Calculated properties

Compound & Symmetry & System & Theory & Calculated smallest direct gap [eV] \\
\hline
AgCsCl2(001) slab & No. 129 & 9.7 Å film & hybrid DFT (HSE06) & 4.094 \\